First-principles data

Formula	System	Method	Remark	Surface energy γ (mean of both faces, relative to the crystal and free H2O at 0 K) [J m⁻²]	Total-energy change on adsorption per H2O added to the pristine slab (negative if stabilizing) [eV]
a free-standing (110) film of 5 cation layers cut from polar orthorhombic (Pmn21) HfO2	indexed on a 3.4 × 5.1 × 3.8 Å cell, with 4 H2O taken up on each face per 47 Å² cell	PBEsol on r2SCAN+rVV10 geometries	the same calculation in r2SCAN+rVV10 missed its lab check	-0.45	-1.302